Simulation summary

Q: What does r²SCAN give for K3Pb2F11 (I4/m)?
A: The mass density is 4.15 g/cm^3, the ΔE vs. competing phases is 49 meV per atom and the cohesive energy Ec is 3.61 eV per atom.